alpha-quartz SiO2, F_O–P_Si center, charge 0, atom: F with 1 Si at 1.58 Å, part of the defect by r2SCAN -> ground-state partial charge on fluorine from Bader analysis -0.84 e